{"compound": "trigonal Pt2HfSeTe5", "space_group": "P3m1", "system": "I_Te center (site 4 of 5), 1-in-20 replacement", "method": "PBE+D3(BJ)", "remark": "doubtful", "mean density of states in a window of roughly ±0.4 eV centred on EF [states/eV per atom]": 0.359}
{"compound": "tetragonal Cd2SeTe", "space_group": "P-4m2", "system": "As_Te center, -2.4% biaxial strain in the (001) plane, 1/8 doping", "method": "PBEsol", "remark": "doubtful", "substitution energy E_sub [eV]": 1.28}
{"compound": "hexagonal MoSeTe", "space_group": "P-6m2", "system": "neutral Se_Te center, relative to the pure elements, supercell of 24 atoms", "method": "rVV10", "remark": "doubtful: it includes the strain energy of another functional's geometry", "E_f [eV]": -0.90}
{"compound": "rhombohedral BiSbSTe2", "space_group": "R3m", "method": "PET-OMat-S+D3(BJ) (machine-learned potential)", "lowest zone-center optical phonon frequency (negative if imaginary) [1/cm]": 41.80}
{"compound": "LaCu2Si2", "space_group": "I4/mmm", "system": "(100) surface, 4.1 Å film", "method": "rSCAN", "remark": "doubtful: it includes the strain energy of another functional's geometry", "γ_surf [J/m2]": 1.47}
{"compound": "trigonal PbSb2O6", "space_group": "P-31m", "method": "MACE-MPA-0 (machine-learned potential)", "elastic tensor component C44 [GPa]": 34.21, "νH": 0.289, "polycrystalline longitudinal sound velocity [km s⁻¹]": 4.698, "shear sound speed (polycrystalline) [km s⁻¹]": 2.561, "elastic Debye temperature θD [K]": 342.6}
{"compound": "MnO", "system": "(001) film, about 11 Å thick, with Cu for the outermost Mn", "method": "LDA", "mean density of states in a window of roughly ±0.2 eV centred on EF [states/eV per atom]": 0.438, "spin polarization P close to the Fermi level [%]": 42.84, "highest spin moment of any atom [Bohr magnetons]": 3.557}
{"compound": "Bi2O2Te", "space_group": "I4/mmm", "method": "MACE-MPA-0 (machine-learned potential)", "mean atomic volume [Å³ per atom]": 20.6}
{"compound": "trigonal PbSiGe2", "space_group": "P3m1", "method": "PBE", "mean density of states in a window of roughly ±0.2 eV centred on EF [states/eV per atom]": 0.203}
{"compound": "rock salt CdS", "space_group": "Fm-3m", "measured": "CdS (P63mc): band gap 2.45 eV (298 K)", "method": "PBE", "computed direct gap Eg,dir [eV]": 1.958}
{"compound": "tetragonal ZrHf3O8", "space_group": "I-42m", "system": "neutral V_Hf center (site 2 of 2), relative to the pure elements, supercell of 24 atoms", "method": "AM05", "remark": "doubtful: it includes the strain energy of another functional's geometry", "E_f [eV]": 16.95}
{"compound": "Ge2Sb2Se2S3", "space_group": "Cm", "method": "LDA", "formation enthalpy [eV per atom]": -0.35}